Computed values

We ran DFT (r2SCAN) on the (101) surface of Ba5CaMg4 [P4/mmm] (16.7 Å film) and found that its surface energy is 0.5 J/m2.